Computed values

According to DFT-HSE06, the Al-adatom defect on free-standing monolayer SnS in the puckered phase (remark: such sites, shapes and spins missed their lab check) has a height of the Al atom above the outermost atomic plane (q = -2) of 1.18 Å and a Bader net charge on aluminum in charge state -2 of 0.70 e.